[RPBE//rev-vdW-DF2] loss of one H atom from adsorbed CHNH to the surface, forming CNH* and H*, on Si-terminated Mo3Si(110): Ea from the adsorbed reactant = 1.10 eV
[r2SCAN+rVV10//rev-vdW-DF2] *Mo(CH3)Cl → *Mo(CH3) + *Cl over Mo(110) (remark: the same calculation in rev-vdW-DF2 missed its lab check; an earlier saddle may be higher): Ea from the adsorbed reactant = 0.38 eV
[r2SCAN+rVV10//rev-vdW-DF2] reaction O2* → 2 O* on Ir(111) precovered with 1.2 (MeCp) per nm², 1.61 nm² cell (remark: the same calculation in rev-vdW-DF2 missed its lab check on clean surfaces' barriers): Ea from the adsorbed reactant = 0.17 eV, reverse reaction barrier with respect to separately adsorbed products = 2.63 eV
[rev-vdW-DF2] reaction AlH2(hfac)* → AlH2* + hfac* on Al-terminated θ-CuAl2(001), hfac: hexafluoroacetylacetonate (remark: this method missed its lab check; DFT didn't follow the whole path): Ea from the adsorbed reactant = 0.88 eV, ETS − E(gas-phase reactant) = -1.85 eV